## bare Cu(111) slab, tris(dimethylamino)(methyl)silane adsorbed, 0.88 nm² cell
r2SCAN+rVV10 results
nearest-neighbor distance from the molecule's N to surface Cu: 2.34 Å
adsorption-induced elongation of the molecule's longest-stretched Si-N bond: 4 %
Bader charge of the adsorbate: 0.01 e